## In-Ga-Zn oxide (amorphous, 2:2:1 metal atomic ratio), Ga atom (bonded to 4 O at 1.78 to 1.88 Å), pristine, quenched model 5
LAK on r2SCAN geometries results
remark: such values missed their lab check; a learned potential made the glass
C_Q(⁷¹Ga): 25.2 MHz

## amorphous phase of InGaZnO4 (270 K/ps quench), Ga atom (bonded to 5 O; 3.94 Å from the defect) at an O vacancy (charge +2; the missing O was bonded to 1 Ga and 2 Zn; nearest metals Ga at 2.0 Å, Ga at 3.0 Å, Zn at 3.0 Å, Zn at 3.0 Å and Ga at 3.1 Å)
HSE06 on r2SCAN geometries results
remark: such values missed their lab check; a learned potential made the glass; includes a lasting rearrangement of the glass
C_Q(⁷¹Ga): -19.4 MHz

## am-Ga2O3, Ga atom (bonded to 4 O; 3.84 Å from the defect) at an O vacancy holding one H (charge -1; as H on metal; the missing O was bonded to 3 Ga; nearest metals Ga at 1.1 Å, Ga at 1.6 Å, Ga at 2.5 Å, Ga at 3.1 Å and Ga at 3.4 Å)
r2SCAN meta-GGA results
remark: such values missed their lab check; a learned potential made the glass; metals trap two of the electrons, and in HSE06 such forms are almost never as stable as charge +1
C_Q(⁷¹Ga): -11.7 MHz
electric field gradient asymmetry parameter: 0.85

## amorphous indium-gallium oxide (1:2 In:Ga), Ga atom (neighbours O at 1.89, 1.91, 2.04, 2.05 and 2.09 Å; nearest metal Ga at 3.02 Å; 3.66 Å from the defect) at interstitial H (charge +1; as a hydroxyl; nearest metals Ga at 2.4 Å, In at 2.5 Å, Ga at 2.6 Å, In at 2.7 Å and Ga at 2.8 Å)
LAK on r2SCAN geometries results
remark: such values missed their lab check; a learned potential made the glass
C_Q(⁷¹Ga): 26.5 MHz
electric field gradient asymmetry parameter: 0.24